DFT results

Calculations on substitutional Nb on the Ga site in zinc-blende GaP (N↑ − N↓ equivalent to 1 μB at q = +1 and 2 μB at q = 0) with DFT-HSE06 (remark: such energies were too low in their lab check) yield a vertical emission energy for radiative electron capture at charge state +1 of 1.61 eV, a vertical absorption energy for exciting an electron from the defect at charge 0 to the conduction band of 1.86 eV, a vertical transition energy for radiative hole capture, initial charge state 0 of 0.40 eV and a vertical photoionization energy for hole emission from charge state +1 of 0.64 eV.

Calculations on substitutional Hf on the Al site complexed with substitutional Zn on the Al site in w-AlN (charge +1, spin 1/2, about Cs symmetry, nucleus: N with 4 Al at 1.89 to 1.90 Å, 2.92 Å from the atom with the most spin) with r2SCAN on HSE06 geometries (remark: in a test radical the isotropic part was over 25% off the all-electron value) yield an a<sub>iso</sub>(¹⁴N) of 3.72 MHz and a dipolar hyperfine coupling T of ¹⁴N (A∥ = A<sub>iso</sub> + 2T) of 2.96 MHz.